Formula, Functional, Calculated VBM–CBM gap [eV], lab value
wurtzite-stannite ZnCu2GeS4, hybrid DFT (HSE06), 1.8, band gap 2.2 eV (orthorhombic)